First-principles data

According to PET-MAD-S 1.6 (machine-learned potential), orthorhombic Zr5Ga6 (Cmmm, No. 65) (remark: without LO-TO splitting) has a maximum zone-center phonon frequency (no LO-TO splitting) of 306 cm^-1.
At the MGGAC level, tetragonal ordered Hf0.5Zr0.5IrCoTl (P-4m2, No. 115) shows a density of states within about 0.2 eV of the Fermi energy of 0.353 states/eV per atom, a spin polarisation of the electronic states near the Fermi level of 63.46 % and a highest spin moment of any atom of 1.488 μ_B.
According to DFT-LDA, monoclinic C4H9NO4Se (Pc, No. 7) (at 3 GPa) has a theoretical lowest direct bandgap of 3.466 eV.
According to HSE06+D3(BJ), triclinic C10H12Sb2O4 (P-1, No. 2) has a mean atomic volume of 12 Å3/atom.
According to r2SCAN meta-GGA, Nb5Sb (Cmmm) has a crystallographic density D_x of 8.774 g cm⁻³, a ⟨d_NN⟩ of 2.861 Å, a unit-cell parameter a of 4.583 Å, a length of lattice vector b of 13.74 Å, a unit-cell parameter c of 3.523 Å and a mean Sb-site bond distance (CN = 14) of 3.085 Å.
According to HSE06 hybrid DFT, orthorhombic NbCu2CoAl2 (Pmma, No. 51) has a theoretical bandgap energy of 0.0 eV.
According to DFT-LDA, monoclinic ordered LaCdSi0.25Ge0.75 (C2, No. 5) (remark: doubtful: it includes the strain energy of another functional's geometry) has an E_form of -0.6 eV/atom.
According to r2SCAN meta-GGA, Mg2Sc2Pd3Pt9 (Cm) (Cm order with 33% unlike pairs) has a density of states within about 0.4 eV of the Fermi energy of 0.735 states/eV per atom and a total-energy difference E − E(ordered I4/mmm) of 4.143 meV per atom.
At the r2SCAN meta-GGA level, trigonal Mg3Hg3Se5Te (P3m1, No. 156) shows a mean atomic volume of 29 Å3/atom.
At the DFT (PBEsol) level, tetragonal Hf2Ru3N5 (I4/mmm, No. 139) (remark: doubtful: two programs disagree under PBEsol) shows a highest spin moment of any atom of 0.907 μ_B.
At the PET-OMAD-S (machine-learned potential) level, monoclinic In5Te6 (C2/m, No. 12) shows an E_form of -0.3 eV/atom.
According to PET-OMAD-S (machine-learned potential), tetragonal CaAg2SnS4 (I-42m, No. 121) has a modulus of rigidity (Hill average) of 7.80 GPa, a Young's modulus (Voigt–Reuss–Hill average) of 22.18 GPa, an elastic tensor component C11 of 67.05 GPa, an elastic tensor component C12 of 62.12 GPa, an elastic tensor component C13 of 46.81 GPa and an elastic tensor component C33 of 42.67 GPa.